{"formula": "InAlS₂", "sg": "Pnma", "case": "V_{Al}⁰ defect, 32-atom cell", "xc": "LDA", "remark": "doubtful", "net spin magnetic moment per cell [μ_B]": 0.000, "maximum local spin moment [μ_B]": 0.000}
{"formula": "stibnite Sb₂S₃", "case": "Cu_{Sb} defect (5-fold site), 1 in 16", "xc": "r2SCAN+rVV10", "net spin magnetic moment per cell [μ_B]": 1.985, "maximum local spin moment [μ_B]": 0.530}
{"formula": "BiRhF₆", "sg": "R3̄", "case": "Si_{Bi} defect, 1 in 4", "xc": "r2SCAN+D3(BJ)", "net spin magnetic moment per cell [μ_B]": 1, "maximum local spin moment [μ_B]": 0.265}
{"formula": "B-Nb₂O₅", "case": "Ni_{Nb} defect, 1 in 8", "xc": "r²SCAN", "net spin magnetic moment per cell [μ_B]": 1, "maximum local spin moment [μ_B]": 0.796}
{"formula": "Sn₂Si₅", "sg": "C2/m", "case": "P_{Si} defect (site 2 of 5), 1 in 30", "xc": "HSE", "remark": "doubtful", "net spin magnetic moment per cell [μ_B]": 0.500, "maximum local spin moment [μ_B]": 0.033}
{"formula": "ilmenite-type CaSnO₃", "case": "Pt_{Ca} defect, 1 in 6", "xc": "r²SCAN", "net spin magnetic moment per cell [μ_B]": 2, "maximum local spin moment [μ_B]": 1.325}
{"formula": "GaAl₆P₆As", "sg": "R3m", "case": "V_{P}⁰ defect (site 2 of 6), 42-atom cell", "xc": "r2SCAN+D4", "remark": "doubtful: the moment doesn't fit the electron count, so bands are partly filled on this k-mesh", "net spin magnetic moment per cell [μ_B]": 0.875, "maximum local spin moment [μ_B]": 0.095}
{"formula": "InAl₄P₂As₃", "sg": "I4̄m2", "case": "Cd_{In} defect, 1 in 5", "xc": "r2SCAN+rVV10", "remark": "doubtful: the moment doesn't fit the electron count, so bands are partly filled on this k-mesh", "net spin magnetic moment per cell [μ_B]": 0.630, "maximum local spin moment [μ_B]": 0.045}
{"formula": "chalcopyrite ZnSiP₂", "case": "Na_{Zn} defect, 1 in 8", "xc": "r2SCAN+D3(BJ)", "net spin magnetic moment per cell [μ_B]": 1, "maximum local spin moment [μ_B]": 0.118}
{"formula": "BN", "sg": "F-43m", "case": "Ni substituting for B, 1 in 27", "xc": "GGA-PBEsol", "net spin magnetic moment per cell [μ_B]": 3, "maximum local spin moment [μ_B]": 1.402}
{"formula": "La₃CrAlS₇", "sg": "P6₃", "case": "Se_{S} defect (site 1 of 3), 1 in 14", "xc": "LDA", "remark": "doubtful: the moment doesn't fit the electron count, so bands are partly filled on this k-mesh", "net spin magnetic moment per cell [μ_B]": 7.503, "maximum local spin moment [μ_B]": 3.246}
{"formula": "ScIn₆GaN₈", "sg": "Pm", "case": "Nᵢ⁰ defect, 32-atom cell", "xc": "LDA", "net spin magnetic moment per cell [μ_B]": 0.969, "maximum local spin moment [μ_B]": 0.509}
{"formula": "MgV2O4", "sg": "I41/amd", "case": "Cr substituting for V, 1 in 8", "xc": "HISS", "net spin magnetic moment per cell [μ_B]": 1, "maximum local spin moment [μ_B]": 2.620}
{"formula": "CdSnSiO₅", "sg": "C2/c", "case": "V_{Cd}⁰ defect, 48-atom cell", "xc": "rev-vdW-DF2", "net spin magnetic moment per cell [μ_B]": 2, "maximum local spin moment [μ_B]": 0.615}
{"formula": "MnAuO3", "sg": "P21/m", "case": "neutral O vacancy (next to 1 Au and 2 Mn), 30-atom cell", "xc": "r2SCAN+rVV10", "remark": "not the ground state", "net spin magnetic moment per cell [μ_B]": 24, "maximum local spin moment [μ_B]": 3.459}
{"formula": "ZnSnO₃", "sg": "R32", "case": "Fᵢ⁰ defect, 40-atom cell", "xc": "PBEsol+U", "net spin magnetic moment per cell [μ_B]": 0.991, "maximum local spin moment [μ_B]": 0.097}
{"formula": "ScIn₂AlN₄", "sg": "P2/m", "case": "C_{N} defect (next to 2 Al, 3 In and 1 Sc), 1 in 16", "xc": "GGA-PBEsol", "remark": "doubtful", "net spin magnetic moment per cell [μ_B]": 0.285, "maximum local spin moment [μ_B]": 0.068}
{"formula": "ε-InSe", "sg": "P6̄m2", "case": "Ag_{Se} defect (site 1 of 2), 1 in 16", "xc": "TASK", "remark": "doubtful", "net spin magnetic moment per cell [μ_B]": 1}
{"formula": "MgSc2MoO6", "sg": "R3", "case": "Bi substituting for Mg, 1 in 4", "xc": "GGA-PBEsol", "net spin magnetic moment per cell [μ_B]": 9, "maximum local spin moment [μ_B]": 1.429}
{"formula": "W2CrSe4Te2", "sg": "P3m1", "case": "neutral Cr vacancy, 36-atom cell", "xc": "rVV10", "remark": "doubtful: the moment doesn't fit the electron count, so bands are partly filled on this k-mesh", "net spin magnetic moment per cell [μ_B]": 5, "maximum local spin moment [μ_B]": 1.789}
{"formula": "Zr₃GeO₈", "sg": "I4̄2m", "case": "Mn_{Zr} defect (8-fold site), 1 in 6", "xc": "GGA-PBEsol", "net spin magnetic moment per cell [μ_B]": 3, "maximum local spin moment [μ_B]": 2.878}
{"formula": "Ba₂UNiO₆", "sg": "Fm3̄m", "case": "Cl_{O} defect, 1 in 18", "xc": "PBEsol+U", "net spin magnetic moment per cell [μ_B]": 7, "maximum local spin moment [μ_B]": 1.453}
{"formula": "tetragonal perovskite KMnF₃", "sg": "I4/mcm", "case": "Fe_{Mn} defect, 1 in 8", "xc": "GGA-PBEsol", "net spin magnetic moment per cell [μ_B]": 1, "maximum local spin moment [μ_B]": 4.263}
{"formula": "CsSnSb", "sg": "P3m1", "case": "Se_{Sb} defect, 1 in 9", "xc": "r²SCAN", "remark": "doubtful", "net spin magnetic moment per cell [μ_B]": 0.489, "maximum local spin moment [μ_B]": 0.035}
{"formula": "Mo2STe3", "sg": "P-6m2", "case": "neutral Mo-on-Te antisite (site 3 of 3), 36-atom cell", "xc": "vdW-DF2", "remark": "doubtful: the moment doesn't fit the electron count, so bands are partly filled on this k-mesh", "net spin magnetic moment per cell [μ_B]": 1.127, "maximum local spin moment [μ_B]": 0.596}
{"formula": "monoclinic Cu₂SiS₃", "case": "Cr_{Cu} defect (site 1 of 2), 25% Cr", "xc": "LDA", "net spin magnetic moment per cell [μ_B]": 5, "maximum local spin moment [μ_B]": 3.606}
{"formula": "NaSr3TaO6", "sg": "R-3c", "case": "neutral Na vacancy, 44-atom cell", "xc": "vdW-DF2", "net spin magnetic moment per cell [μ_B]": 1, "maximum local spin moment [μ_B]": 0.124}
{"formula": "YScAlInN₄", "sg": "P2/m", "case": "V_{Sc}⁰ defect, 32-atom cell", "xc": "GGA-PBEsol", "remark": "doubtful: the moment doesn't fit the electron count, so bands are partly filled on this k-mesh", "net spin magnetic moment per cell [μ_B]": 1.663, "maximum local spin moment [μ_B]": 0.156}
{"formula": "ScIn₂Al₃N₆", "sg": "Cm", "case": "Cd_{Al} defect (site 2 of 3), 1 in 9", "xc": "vdW-DF-cx", "net spin magnetic moment per cell [μ_B]": 0.909, "maximum local spin moment [μ_B]": 0.229}
{"formula": "Hf₂Sn₂S₇Se", "sg": "Pm", "case": "Bi_{Sn} defect (next to 4 S and 2 Se), 1 in 4", "xc": "r2SCAN+D3(BJ)", "remark": "doubtful", "net spin magnetic moment per cell [μ_B]": 0.109, "maximum local spin moment [μ_B]": 0.017}
{"formula": "InGa₄Al₂As₇", "sg": "R3m", "case": "Al_{As}⁰ defect (site 5 of 7), 42-atom cell", "xc": "GGA-PBEsol", "remark": "doubtful: the moment doesn't fit the electron count, so bands are partly filled on this k-mesh", "net spin magnetic moment per cell [μ_B]": 0.990, "maximum local spin moment [μ_B]": 0.114}
{"formula": "Mg₂Zn₂S₃Se", "sg": "Pm", "case": "P_{S} defect (site 1 of 3), 1 in 12", "xc": "WC", "net spin magnetic moment per cell [μ_B]": 1, "maximum local spin moment [μ_B]": 0.523}